* a-Si<sub>3</sub>N<sub>4</sub> with an areal density of 4.3 per nm² for NH<sub>2</sub> and 4.3 per nm² for NH, reaction C4H11O3Si* + H2 → Si(nBu)(OH)3 + H* at a full inhibitor layer of butyltrihydroxysilane (bound by Si(nBu)(OH)3 + NH2* → SiC4H11O3* + NH3; 3.4 per nm²), in-plane cell area 1.16 nm², pressure of the gas 10 Pa: transition-state theory on optB88-vdW//r2SCAN+rVV10 (remark: r2SCAN+rVV10 missed its lab check on layers' densities and losses; its edge-sharing tetrahedra may be unusually reactive; one patch of a glass that a learned potential made; the slab has a lower form) Arrhenius activation energy of the surface reaction starting from the adsorbed state at 250 °C 2.89 eV, log10(k/s⁻¹) from the adsorbed state at 250 °C -17.1, log10 of the rate constant of the reverse reaction in s⁻¹ at 250 °C -1.7, Arrhenius-form activation energy for release of the gaseous product from the surface at 250 °C 1.31 eV, 250 °C desorption rate constant of the gaseous product, as log10(k/s⁻¹) 7.8, log10 of the reaction probability at 250 °C -30.7
* amorphous MoO3 with 4.1 OH per nm² (a model of molybdenum's native oxide), reaction O-[C4H12NSi]* + Ru(EtCp)2 → O-Ru(EtCp)* + [C4H12NSi]EtCp (Ru(EtCp)2 = bis(ethylcyclopentadienyl)ruthenium) at a full inhibitor layer of bis(dimethylamino)dimethylsilane (bound by SiMe2(NMe2)2 + H* → SiC4H12N* + C2H7N; 2.0 per nm²), 1.46 nm² cell: optB88-vdW//r2SCAN+rVV10 (remark: not checked against measurements; one patch of a glass that a learned potential made) overall reaction energy, separated reactants to separated products 2.35 eV
* bare Ru(0001) slab, reaction C8H17S* → C8H17* + S* at a full inhibitor layer of 1-octanethiol (bound by OctSH → C8H17S* + ½ H2; 5.7 per nm²), 1.57 nm² periodic slab model: transition-state theory on rev-vdW-DF2//r2SCAN+rVV10 (remark: r2SCAN+rVV10 missed its lab check on layers' densities and losses; with estimated vibrations) Arrhenius E<sub>a</sub>,fwd at 250 °C 0.66 eV, log10 of the forward rate constant in s⁻¹ at 250 °C 6.9, lg(r<sub>f</sub> / s⁻¹) per site, reverse reaction excluded, T = 250 °C 6.9
* disordered RuO<sub>2</sub> layer on Ru(0001), with 3.8 OH per nm² (a model of ruthenium's native oxide), H2O adsorbed on a full inhibitor layer of butanethiol (bound by BuSH + OH* → C4H9S* + H2O; 3.8 per nm²), 1.57 nm² periodic slab model: r2SCAN+rVV10 (remark: this method missed its lab check on layers' densities and losses; its electronic state is in doubt; one patch of a glass that a learned potential made) molecular E<sub>ads</sub>, negative for exothermic adsorption -0.96 eV
* bare W(110) slab, MoCl5 adsorbed on a full inhibitor layer of aniline (bound by aniline → C6H6N* + ½ H2; 2.7 per nm²), less one molecule per cell,, in-plane cell area 1.48 nm², pressure of the gas 10 Pa: transition-state theory on optB88-vdW//r2SCAN+rVV10 (remark: not checked against measurements; with estimated vibrations) base-10 logarithm of the equilibrium fractional coverage of the intact adsorbate at 400 °C, without reactions 0.0
* bare TiN(100), reaction RuO4 → RuO3* + O* at a full inhibitor layer of 2,2,6,6-tetramethyl-3,5-heptanedione (enol) (bound by Hthd → C11H19O2* + ½ H2; 1.7 per nm²), less one molecule per cell,, 1.78 nm² cell: optB88-vdW//r2SCAN+rVV10 (remark: not checked against measurements; its electronic state is in doubt; other bonds change too) adsorbed-product state energy with respect to the isolated reactants -8.04 eV
* bare Mo(110) slab, reaction C2H5O* → C2H5* + O* at a full inhibitor layer of ethanol (bound by EtOH → C2H5O* + ½ H2; 5.9 per nm²), 1.54 nm² periodic slab model: rev-vdW-DF2//r2SCAN+rVV10 (remark: r2SCAN+rVV10 missed its lab check on layers' densities and losses; the reference surface relaxed to a lower form; the top and products are at different molecules of the layer) activation energy (E<sub>act</sub>) 0.82 eV
* bare NiAl(110), reaction Ru(EtCp)2 → C14H17Ru* + H* (by C-H scission; Ru(EtCp)2 = bis(ethylcyclopentadienyl)ruthenium) at a full inhibitor layer of aniline (bound by aniline → C6H6N* + ½ H2; 4.3 per nm²), less one molecule per cell,, 0.92 nm² cell, gas at 10 Pa: transition-state theory on optB88-vdW//r2SCAN+rVV10 (remark: not checked against measurements; with estimated vibrations) log10 of the rate constant of the reverse reaction in s⁻¹ at 250 °C 0.7, log10 of the reaction probability at 250 °C -12.6